Compound & Space group & Functional & Result \\
\hline
Ta$_3$NbRu & C2/m, monoclinic & r2SCAN & V$_{zz}$(Nb) 4.78 ×10²¹ V/m²; EFG asymmetry parameter η at the Nb site 0.24; modulus of the niobium nuclear quadrupole coupling e²Qq/h 37.0 MHz; highest pure quadrupole resonance frequency of niobium 6.13 MHz; V$_{zz}$(Ru) -4.25 ×10²¹ V/m²; EFG asymmetry parameter η at the Ru site 0.01 \\
Ni$_5$Pt$_2$Zn$_2$ & P-1, triclinic & r2SCAN & mean Ni Bader volume 10.9 Å^3; mean Pt Bader volume 17.2 Å^3; mean Zn Bader volume 10.7 Å^3 \\